DFT results

r2SCAN+rVV10 gives an Al atom (bonded to 2 C and Cl, and to N of the surface) of intact adsorbed AlMe2Cl on bare cubic TaN(100), distorted (coverage 0.65 per nm²) (remark: the thin slab distorts; the surface is metastable, as it has a lower form) a shortest Al-C bond distance of 1.94 Å, a max. Al-C bond distance of 2.01 Å, a d(Al–Cl) of 2.27 Å, an adsorbate–substrate bond distance d(Al–N) of 1.86 Å and a perpendicular height above the outermost heavy atom of the adsorbate-free substrate of 2.0 Å.
r2SCAN+rVV10 predicts that an Al atom (in C4H10Al; bonded to 2 C, and to 2 F of the surface) of reacted AlEt3 (split into C4H10AlF (with F from the slab, on F) and C2H5 (on Si)) on Si(100)-(2×1) with the dangling bond of every dimer atom saturated by one F (coverage 0.85 per nm²) (remark: other products may be lower) has a shortest Al-C bond distance of 1.94 Å, a max. Al-C bond distance of 1.95 Å, a minimum adsorbate–substrate bond length d(Al–F) of 1.73 Å, a maximum bond length r_max(Al–F_surf) of 2.03 Å and a perpendicular height above the outermost heavy atom of the adsorbate-free substrate of 0.6 Å.